DFT results

RuReB4 (P-6m2) by time-dependent LDA => main EELS peak energy (TDDFT) 27.8 eV